Computed values

Q: What does r2SCAN+rVV10 give for the reaction O-H* + PCl3 → O-PCl2* + HCl on methylated a-SiO2 slab modeling SiOCH, bearing 2.8 Si-CH3 groups and 1.4 OH groups per nm² (1.45 nm² cell) (remark: one patch of a glass that a learned potential made; the slab may have a lower form)?
A: The d_P-O (new bond, product state) is 1.61 Å.